Simulation summary

WNb3C4 in P-6m2, No. 187
functional: r²SCAN
enthalpy of formation: -0.2 eV per atom

cubic Laves phase TiCr2
functional: MACE-MPA-0 (machine-learned potential)
enthalpy of formation: -0.1 eV per atom